Q: What does DFT-r2SCAN give for the (11-20) surface of LaPtBi in P63mc (4.7 Å film)?
A: The mean nearest-neighbor separation is 2.821 angstrom, the geometric slab thickness excluding atomic radii is 3.401 angstrom and the minimum interatomic distance is 2.818 angstrom.

Q: What does DFT-HSE06 give for a (010)-oriented surface of BeCdHgTe3 in Cm (10.9 Å film)?
A: The mean nearest-neighbor separation is 2.547 angstrom, the geometric slab thickness excluding atomic radii is 9.303 angstrom and the minimum interatomic distance is 2.368 angstrom.

Q: What does DFT-HSE06 give for a (001)-oriented surface of strontium selenite in P21/m (6.2 Å film)?
A: The mean nearest-neighbor separation is 1.876 angstrom, the geometric slab thickness excluding atomic radii is 4.541 angstrom and the minimum interatomic distance is 1.672 angstrom.

Q: What does DFT-r2SCAN give for a (100)-oriented surface of MgZr3 in Pmmn (10.3 Å film)?
A: The mean nearest-neighbor separation is 3.001 angstrom, the geometric slab thickness excluding atomic radii is 7.873 angstrom and the minimum interatomic distance is 2.901 angstrom.

Task: estimate the DFT-PBEsol result for a (100)-oriented surface of Au2In in Cmc21 (6.6 Å film) (remark: doubtful: the cells may differ in a second way, such as a distortion that only some of them made, so their differences needn't come from the stated change).
Answer: mean nearest-neighbor separation 2.805 angstrom, geometric slab thickness excluding atomic radii 4.890 angstrom and minimum interatomic distance 2.763 angstrom

Task: estimate the DFT-PBEsol result for a film with its surfaces parallel to the (100) planes of IrNi4 (about 8 Å thick ({310} on the underlying cubic axes), with Pt for the outermost Ni).
Answer: mean nearest-neighbor separation 2.471 angstrom, separation of the outermost nuclei along the surface normal 7.853 angstrom and nearest-neighbour distance from a substitution site to the rest of the slab 2.491 angstrom

Q: What does DFT-r2SCAN give for a (001)-oriented surface of ScZr2Co in Pnma (8.5 Å film)?
A: The mean nearest-neighbor separation is 2.481 angstrom, the geometric slab thickness excluding atomic radii is 6.927 angstrom and the minimum interatomic distance is 2.400 angstrom.

Task: estimate the DFT-r2SCAN result for the (10-10) surface of CaCu2Ge in P63/mmc (10.7 Å film).
Answer: mean nearest-neighbor separation 2.572 angstrom, geometric slab thickness excluding atomic radii 9.136 angstrom and minimum interatomic distance 2.453 angstrom

Q: What does DFT-PBEsol give for a (10-11)-oriented surface of V5Co8 in R-3m (3.9 Å film)?
A: The mean nearest-neighbor separation is 2.285 angstrom, the geometric slab thickness excluding atomic radii is 3.107 angstrom and the minimum interatomic distance is 2.229 angstrom.

Task: estimate the DFT-PBEsol result for the (100) surface of Ca2Pt2Pd2P3 in I-4m2 (4.1 Å film).
Answer: mean nearest-neighbor separation 2.429 angstrom, geometric slab thickness excluding atomic radii 3.286 angstrom and minimum interatomic distance 2.250 angstrom

Task: estimate the DFT-HSE06 result for a (010)-oriented surface of calcium wolframate in P2/c (17.3 Å film).
Answer: mean nearest-neighbor separation 1.888 angstrom, geometric slab thickness excluding atomic radii 16.09 angstrom and minimum interatomic distance 1.753 angstrom

Task: estimate the DFT-r2SCAN result for a (11-20)-oriented surface of RuNi2Cu in R3m (7.7 Å film).
Answer: mean nearest-neighbor separation 2.407 angstrom, geometric slab thickness excluding atomic radii 6.402 angstrom and minimum interatomic distance 2.327 angstrom

Q: What does DFT-r2SCAN give for a (001)-oriented surface of RuAl3 in P42/mnm (9.8 Å film)?
A: The mean nearest-neighbor separation is 2.425 angstrom, the geometric slab thickness excluding atomic radii is 9.162 angstrom and the minimum interatomic distance is 2.407 angstrom.

Task: estimate the DFT-r2SCAN result for the (001) surface of V11Mo in Immm (6.3 Å film).
Answer: mean nearest-neighbor separation 2.539 angstrom, geometric slab thickness excluding atomic radii 4.208 angstrom and minimum interatomic distance 2.496 angstrom

Task: estimate the DFT-r2SCAN result for the (010) surface of V3B4 in Immm (4.5 Å film).
Answer: mean nearest-neighbor separation 1.924 angstrom, geometric slab thickness excluding atomic radii 3.054 angstrom and minimum interatomic distance 1.724 angstrom

Task: estimate the DFT-HSE06 result for a (001)-oriented surface of Cd2CuP2O8 in P-1 (13.0 Å film).
Answer: mean nearest-neighbor separation 1.666 angstrom, geometric slab thickness excluding atomic radii 11.07 angstrom and minimum interatomic distance 1.519 angstrom